| compound | space group | case | theory | result | experiment |
|---|---|---|---|---|---|
| intermetallic Ti$_{3}$Pb | P6$_{3}$/mmc | - | r²SCAN | crystallographic density D$_{x}$ 7.66 g cm⁻³; energy relative to competing phases -8 meV per atom; cohesive energy 4.36 eV/atom; D(E$_{F}$) 0.74 per eV per atom | - |
| P2 Si1 Sr1 | C2/c | - | r²SCAN | crystallographic density D$_{x}$ 3.20 g cm⁻³; energy relative to competing phases -11 meV per atom; cohesive energy 4.15 eV/atom | - |
| Bi1 C3 Co1 O3 | I4$_{1}$/amd | - | r2SCAN+rVV10 | crystallographic density D$_{x}$ 4.41 g cm⁻³; energy relative to competing phases 311 meV per atom; cohesive energy 5.50 eV/atom | - |
| Bi3 Sb1 Se6 | P2$_{1}$/m | - | r2SCAN+rVV10 | crystallographic density D$_{x}$ 6.93 g cm⁻³; energy relative to competing phases 23 meV per atom; cohesive energy 3.02 eV/atom | - |
| As2 Br3 La4 | P$\bar{3}$m1 | - | optB86b-vdW | crystallographic density D$_{x}$ 5.69 g cm⁻³; energy relative to competing phases 5 meV per atom; D(E$_{F}$) 0.50 per eV per atom | - |
| rubidium indium antimonide Rb$_{3}$In$_{2}$Sb$_{3}$ | Cmcm | - | r²SCAN | crystallographic density D$_{x}$ 4.65 g cm⁻³; energy relative to competing phases 27 meV per atom; cohesive energy 2.34 eV/atom | - |
| strontium indium phosphide SrInP | P4/nmm | - | r²SCAN | crystallographic density D$_{x}$ 4.44 g cm⁻³; energy relative to competing phases 48 meV per atom; cohesive energy 3.41 eV/atom; D(E$_{F}$) 0.20 per eV per atom | - |
| ZrRh3Ge2 | P63/mmc | - | r²SCAN | crystallographic density D$_{x}$ 9.87 g cm⁻³; energy relative to competing phases -5 meV per atom; cohesive energy 5.77 eV/atom; D(E$_{F}$) 0.29 per eV per atom | - |
| Ge1 Hf1 Se1 | P4/nmm | - | r²SCAN | crystallographic density D$_{x}$ 9.71 g cm⁻³; energy relative to competing phases -28 meV per atom; cohesive energy 5.30 eV/atom; D(E$_{F}$) 0.11 per eV per atom | density 9.8 g/cm³ (tetragonal, X-ray density from lattice parameters) |
| titanium platinum silicide Ti$_{16}$PtSi$_{31}$ | C2 | - | r²SCAN | crystallographic density D$_{x}$ 4.50 g cm⁻³; energy relative to competing phases 69 meV per atom; cohesive energy 5.20 eV/atom; D(E$_{F}$) 0.38 per eV per atom | - |
| K2BaTa2O7 | I4/mmm | - | r2SCAN+rVV10 | crystallographic density D$_{x}$ 6.56 g cm⁻³; energy relative to competing phases -31 meV per atom; cohesive energy 6.44 eV/atom | - |
| cubic tantalum carbide | - | - | GGA-PBEsol | crystallographic density D$_{x}$ 14.65 g cm⁻³; energy relative to competing phases -21 meV per atom; D(E$_{F}$) 0.31 per eV per atom | density 14.5 g/cm³ (fcc) |
| InGa7Sb8 | F-43m | - | r²SCAN | crystallographic density D$_{x}$ 5.53 g cm⁻³; energy relative to competing phases 11 meV per atom; cohesive energy 2.89 eV/atom | - |
| S3 Sc3 Se1 | I4$_{1}$32 | - | r²SCAN | crystallographic density D$_{x}$ 3.48 g cm⁻³; energy relative to competing phases 48 meV per atom; cohesive energy 5.46 eV/atom; D(E$_{F}$) 0.38 per eV per atom | - |
| lithium tantalate | Pnma | - | r²SCAN | crystallographic density D$_{x}$ 7.72 g cm⁻³; energy relative to competing phases 111 meV per atom; cohesive energy 6.45 eV/atom | LiTaO3 (trigonal, R3c): density 7.45 g/cm³ (single crystal, 298 K) |
| lead indium zirconium oxide Pb$_{7}$In$_{16}$ZrO$_{40}$ | Fmm2 | - | r²SCAN | crystallographic density D$_{x}$ 7.00 g cm⁻³; energy relative to competing phases 49 meV per atom; cohesive energy 4.35 eV/atom | - |
| strontium scandium indium oxide Sr$_{16}$Sc$_{31}$InO$_{64}$ | Cm | - | r²SCAN | crystallographic density D$_{x}$ 4.63 g cm⁻³; energy relative to competing phases 33 meV per atom; cohesive energy 6.59 eV/atom | - |
| C28 O1 Y16 | P1 | NSP calculation | r²SCAN | crystallographic density D$_{x}$ 4.58 g cm⁻³; cohesive energy 6.77 eV/atom | - |
| yttrium nickel phosphide Y$_{3}$Ni$_{4}$P$_{4}$ | Immm | - | r²SCAN | crystallographic density D$_{x}$ 6.28 g cm⁻³; energy relative to competing phases 126 meV per atom; cohesive energy 5.17 eV/atom; D(E$_{F}$) 0.32 per eV per atom | - |
| pyrochlore yttrium dititanate | - | - | r²SCAN | crystallographic density D$_{x}$ 4.98 g cm⁻³; energy relative to competing phases 9 meV per atom; cohesive energy 7.05 eV/atom | density 5.03 g/cm³ (pyrochlore, directly measured density) |
| silver zinc fluoride Ag$_{26}$ZnF$_{27}$ | Fm$\bar{3}$m | - | r²SCAN | crystallographic density D$_{x}$ 7.05 g cm⁻³; energy relative to competing phases 28 meV per atom; cohesive energy 3.03 eV/atom; D(E$_{F}$) 0.03 per eV per atom | - |
| lanthanum gold antimonide LaAuSb$_{2}$ | P4/nmm | - | r²SCAN | crystallographic density D$_{x}$ 9.07 g cm⁻³; energy relative to competing phases 39 meV per atom; cohesive energy 3.98 eV/atom; D(E$_{F}$) 0.24 per eV per atom | - |
| silver tin arsenide AgSn$_{2}$As$_{3}$ | Imm2 | NSP calculation | r2SCAN+rVV10 | crystallographic density D$_{x}$ 5.76 g cm⁻³; cohesive energy 3.24 eV/atom; D(E$_{F}$) 0.09 per eV per atom | - |
| B1 Cs1 O6 Si2 | I4$_{1}$/acd | - | r²SCAN | crystallographic density D$_{x}$ 3.56 g cm⁻³; energy relative to competing phases -35 meV per atom; cohesive energy 6.18 eV/atom | - |